formula & space group & case & method & result \\
\hline
arsenopyrite-type iridium pernitride & - & -2.25% isotropic strain within the (100) plane & TM & average electron effective mass 1.75 mₑ \\
Sr-Mn-Sn compound SrMnSn & P4/nmm & under 1.5 GPa & hybrid DFT (HSE06) & calculated E$_{gap}$ 0.2 eV \\